Simulation summary

r²SCAN ΔSCF run on amorphous In-Ga oxide (In:Ga = 1:1), Ga atom (with a share of the trapped electrons; neighbours O at 1.89, 1.93 and 1.96 Å; nearest metal In at 2.77 Å; 1.69 Å from the defect) at an O vacancy with one H 3.2 Å away (charge -1; as H on metal; the missing O was bonded to 3 In and 1 Ga; the metals nearest to the vacant site are Ga at 1.7 Å, In at 1.8 Å, In at 2.5 Å, Ga at 3.6 Å and Ga at 3.7 Å) (remark: not checked against measurements; a learned potential made the glass; metals trap two of the electrons, and in HSE06 such forms are almost never as stable as charge +1; without the cell's charged background, about 0.2 eV higher per unit of positive charge) finished: core-level Ga 2p binding-energy shift (relative to its element's mean in the defect-free film) = -0.47 eV